crystal; space group; system; theory; remark; result
HgZnSeTe(11-20) slab; R3m; 8.6 Å thick; PBEsol; -; E_vac − E_CBM 4.37 eV
TiMoS2Te2; P3m1; Sb substituting for S (next to 3 Mo), 1 in 8; MACE-MPA-0 (machine-learned potential); doubtful: it includes the strain energy of another functional's geometry; substitutional energy 1.41 eV
ordered K0.5Na1.5Se; P-4m2; -; RPBE; doubtful: it includes the strain energy of another functional's geometry; ΔH_mix relative to K2Se (Fm-3m) and Na2Se (Fm-3m) 36.30 meV per atom
Li2Mg; I4/mmm; -; LDA; -; cell volume per atom 18.9 Å3/atom